First-principles data

* alpha-Al2O3 (R-3c), Ta_i diffusion, path: the lowest for long-range travel along one line, charge +2: HSE06 (remark: a rival form or path lies close; not checked against measurements) migration volume (positive if pressure raises the barrier) 1.9 Å³
* co-substituted orthorhombic Hf0.5Zr0.5O2 (space group Pbcn, No. 60) with 6.25% Sc occupancy of the cation sites and 3.12% H occupancy of the anion sites, stress-free, one quasi-random Hf15Zr15Sc2O62H2 cell: r2SCAN+rVV10 (remark: not checked against measurements) shortest edge of the pseudocubic cell 4.958 Å, middle edge of the pseudocubic cell 5.197 Å, longest edge of the pseudocubic cell 5.667 Å
* dissociation of adsorbed AlHF2 into AlHF* and F* on Al-terminated Ni2Al3(10-11): rev-vdW-DF2 (remark: this method puts whole depositions too far uphill) reaction energy (each species adsorbed separately) 0.24 eV
* monoclinic ZrO2 (P21/c), Nb on Zr's site next to Sc on Zr's site, charge +1, spin 1/2, about C1 symmetry, nucleus: O with 2 Zr at 2.18 to 2.26 Å and 1 Sc at 2.20 Å, with the most spin: HSE06 (remark: a lower, rearranged state exists) principal ¹⁷O hyperfine value (smallest in size) 78.2 MHz, principal ¹⁷O hyperfine value (middle in size) 78.9 MHz, principal ¹⁷O hyperfine value (largest in size) -290 MHz, core-polarization part of the isotropic ¹⁷O hyperfine coupling 105 MHz
* Si dangling-bond defect of the Si_2O≡Si type near the interface of HfSiO4 on Si(001), 0.7 Å into the Si from interface 1, the upper (001) face of Si against HfSiO4, total charge 0, reaction: Si-H + HCl → Si-Cl + H2: RPBE (remark: one path at one site in one model; not checked against measurements) forward barrier 0.58 eV
* Ge(111), with one H on each top Ge atom, etch step (*Ge)2GeI2 + I(g) → (*Ge)GeI3 + *Ge• (I• breaking the Ge-Ge back bond; once the site has reacted with 1 HI), 1.25 nm² cell: r2SCAN+rVV10 (remark: its electronic state is in doubt) Ge-I distance at the transition state (a bond that the reaction forms) 3.38 Å, Ge-Ge distance at the transition state (a bond that the reaction breaks) 2.59 Å, lower bound on the transition state's imaginary frequency 80 cm-1
* amorphous In-Zn-O with In:Zn = 5:1, In atom (neighbours O at 2.09, 2.15, 2.21, 2.24, 2.26 and 2.45 Å; nearest metal In at 3.15 Å; 2.52 Å from the defect) at an O vacancy (charge +2; the missing O was bonded to 3 In; nearest metals In at 2.3 Å, In at 2.5 Å, In at 3.2 Å, In at 3.6 Å and In at 3.7 Å): r²SCAN (remark: such values missed their lab check, which had only other elements; a learned potential made the glass; includes a lasting rearrangement of the glass) quadrupole coupling C_Q of ¹¹⁵In 321 MHz, field-gradient asymmetry η 0.16
* transfer of one hydrogen atom from NH3* to the surface, leaving NH2*, on Ir(211) initially covered with 1.6 EtCp groups/nm², 1.82 nm² cell: rev-vdW-DF2 (remark: not checked against measurements) reaction energy (each species adsorbed separately) -0.75 eV